Simulation summary

At the r2SCAN+rVV10 level, La2ZrSe5 [Pnma] shows a per-atom electron population of the occupied La(5d) states of 1.8, a per-atom electron population of the occupied La(4f) states of 0.2, a mean energy of the filled lanthanum 4f states measured from the valence band edge of -1.85 eV, a per-atom electron population of the occupied Zr(4d) states of 2.6, a per-atom electron population of the occupied Se(4p) states of 4.6 and a mean energy of the filled selenium 4p states measured from the valence band edge of -2.63 eV. According to r2SCAN+U, K2MnCl2F2 [I4/mmm] has a per-atom electron population of the occupied K(3p) states of 6.0, a mean energy of the filled potassium 3p states measured from the valence band edge of -11.91 eV, a per-atom electron population of the occupied Mn(3d) states of 5.2, a mean energy of the filled manganese 3d states measured from the valence band edge of -2.02 eV, a per-atom electron population of the occupied Cl(3p) states of 5.7 and a mean energy of the filled chlorine 3p states measured from the valence band edge of -1.88 eV. According to r²SCAN, LiRh4In3 [I4/mmm] has a per-atom electron population of the occupied Rh(4d) states of 8.5, a normalized first moment of the occupied Rh 4d projected density of states about EF of -1.94 eV, a per-atom electron population of the occupied In(5s) states of 1.0, a normalized first moment of the occupied In 5s projected density of states about EF of -6.32 eV, a per-atom electron population of the occupied In(5p) states of 2.0 and a normalized first moment of the occupied In 5p projected density of states about EF of -3.43 eV. According to r²SCAN, Sc2RuPtGa4 [Amm2] has a per-atom electron population of the occupied Sc(3d) states of 1.7, a normalized first moment of the occupied Sc 3d projected density of states about EF of -2.10 eV, a per-atom electron population of the occupied Ru(4d) states of 7.5, a normalized first moment of the occupied Ru 4d projected density of states about EF of -2.02 eV, a per-atom electron population of the occupied Pt(5d) states of 8.9 and a normalized first moment of the occupied Pt 5d projected density of states about EF of -3.98 eV.